First-principles data

Calculations on one HCl molecule in Si32C16O48H32 model of organosilicate glass (SiCOH) in which one bridge in four is CH2 with rev-vdW-DF2 on r²SCAN+rVV10 geometries (remark: not checked against measurements; the glass is a bond-switching model; in some cells the top is approximate, as no saddle converged, or what the saddle joins is unconfirmed, or the barrier is only a lower bound for its path, or a lower path may be missing) yield a median of E_TS − E_gas for permeation over 5 cells (TS: highest point of the easiest path through the glass, gas: free-gas reference state) of 0.80 eV and a median E_a for diffusion (highest transition state on the easiest route through the glass vs. the most stable site, n = 5 cells) of 1.24 eV.
Calculations on an extra Co atom in amorphous HfSiO4 (mean over cells' lowest sites) with HSE06 on r²SCAN geometries (remark: not checked against measurements; a learned potential made the glass; an electronic state is unsure; this method may prefer other sites) yield a trap level E_t − E_v (+/-) of 4.72 eV.